DFT results

With DFT-PBEsol, we obtain for Pb2SrCs2Se4 [C2/m] (biaxially strained by -0.5% in the (001) plane) (remark: doubtful) an orientationally averaged electronic relative permittivity ε_r,∞ of 6.322 and a polarization-averaged long-wavelength refractive index of 2.514.

With r2SCAN+D4, we obtain for BAl2N3 [Cc] (biaxially strained by +1% in the (100) plane) an orientationally averaged electronic relative permittivity ε_r,∞ of 4.505 and a polarization-averaged long-wavelength refractive index of 2.123.

Calculations on CdNaCsTe2 [I-4m2] with DFT-PBEsol (remark: doubtful) yield an orientationally averaged electronic relative permittivity ε_r,∞ of 6.297 and a polarization-averaged long-wavelength refractive index of 2.509.

Calculations on BiPTe2I2 [Pm] with N12 (remark: doubtful) yield an orientationally averaged electronic relative permittivity ε_r,∞ of 12.99 and a polarization-averaged long-wavelength refractive index of 3.604.

With DFT-r2SCAN, we obtain for In5YO9 [Cm] an orientationally averaged electronic relative permittivity ε_r,∞ of 4.613 and a polarization-averaged long-wavelength refractive index of 2.148.

Calculations on Mg3HgTe3Se [R3m] with DFT-r2SCAN yield an orientationally averaged electronic relative permittivity ε_r,∞ of 6.145 and a polarization-averaged long-wavelength refractive index of 2.479.

Calculations on Hg3K3Rb3TeSe2 [Imm2] with DFT-r2SCAN yield an orientationally averaged electronic relative permittivity ε_r,∞ of 5.614 and a polarization-averaged long-wavelength refractive index of 2.369.

With DFT-PBEsol, we obtain for Al5Sb3Te3 [Pmm2] (remark: doubtful) an orientationally averaged electronic relative permittivity ε_r,∞ of 9.962 and a polarization-averaged long-wavelength refractive index of 3.156.